DFT results

[DD-RSH-CAM] ordered Mg0.5Cd0.5S0.75Se0.25 [R3m], neutral Mg vacancy (V_Mg) (next to 3 S and 1 Se), 32-site supercell: largest spin moment on one atom = 0.445 μB
[r2SCAN meta-GGA] ClCs2ORb [Cmcm], N-on-O substitution (N_O), 1/6 substitution (remark: doubtful): largest spin moment on one atom = 0.942 μB
[AM05] GeIn2NiO6 [R3]: largest spin moment on one atom = 1.541 μB
[TM] MoO4Zr [I41/amd], (110) facet, t_film = 5.3 Å: largest spin moment on one atom = 1.712 μB